Simulation summary

- tetragonal TiSrO3, pair made of interstitial H and Ti-site Mg, charge 0, spin 1/2, about C1 symmetry, nucleus: Mg with 6 O at 1.96 to 2.09 Å and 1 H at 2.00 Å, part of the defect, 2.05 Å from the atom with the most spin: HSE06 (remark: this charge is never the stable one; some of the distortion may be the host's own; the isotropic part lacks core polarization) ²⁵Mg A-tensor eigenvalue closest to zero 1.56 MHz, ²⁵Mg principal hyperfine coupling constant of intermediate magnitude 2.33 MHz, ²⁵Mg principal hyperfine coupling constant of largest magnitude 2.37 MHz
- beta-Si3N4, pair made of Si-site Mg and Si-site Hf, charge -1, spin 1/2, about Cs symmetry, nucleus: Mg with 4 N at 1.90 to 2.01 Å, part of the defect, 2.01 Å from the atom with the most spin: HSE06 (remark: the isotropic part lacks core polarization) ²⁵Mg A-tensor eigenvalue closest to zero 2.24 MHz, ²⁵Mg principal hyperfine coupling constant of intermediate magnitude 2.82 MHz, ²⁵Mg principal hyperfine coupling constant of largest magnitude 2.85 MHz
- zinc-blende BN, pair made of B-site Mg and B-site C, charge +1, spin 1/2, about Cs symmetry, nucleus: Mg with 4 N at 1.83 to 1.85 Å, part of the defect, 1.85 Å from the atom with the most spin: HSE06 (remark: the isotropic part lacks core polarization) ²⁵Mg A-tensor eigenvalue closest to zero -0.72 MHz, ²⁵Mg principal hyperfine coupling constant of intermediate magnitude 11.0 MHz, ²⁵Mg principal hyperfine coupling constant of largest magnitude 11.0 MHz
- B1 MgO, pair made of O-site N and O-site N, charge +1, spin 1/2, about D2h symmetry, nucleus: Mg with 4 O at 1.95 to 2.20 Å and 2 N at 1.97 Å, 1.97 Å from the atom with the most spin, mean of 2 alike: HSE06 (remark: this charge is never the stable one; the isotropic part lacks core polarization) ²⁵Mg A-tensor eigenvalue closest to zero 1.56 MHz, ²⁵Mg principal hyperfine coupling constant of intermediate magnitude 2.38 MHz, ²⁵Mg principal hyperfine coupling constant of largest magnitude 2.41 MHz
- rutile TiO2 (P42/mnm), Mg on Ti's site next to Mg on Ti's site, charge -1, spin 1/2, about C1 symmetry, nucleus: Mg with 6 O at 1.98 to 2.25 Å, part of the defect, 2.96 Å from the atom with the most spin: HSE06 (remark: this charge is never the stable one; the isotropic part lacks core polarization) ²⁵Mg A-tensor eigenvalue closest to zero -0.09 MHz, ²⁵Mg principal hyperfine coupling constant of intermediate magnitude -0.17 MHz, ²⁵Mg principal hyperfine coupling constant of largest magnitude -1.73 MHz